Computed values

r²SCAN predicts that substitutional N at the O site in a-InGaZnO with In:Ga:Zn = 4:1:1 (at an O site with original In–O bond lengths of 2.11, 2.11 and 2.11 Å) (remark: a learned potential made the glass; not checked against measurements, and a related check on crystals missed; a single hole may be bound too weakly; one site in one model; may include the glass's own relaxation) has an effective correlation energy U of 0.70 eV.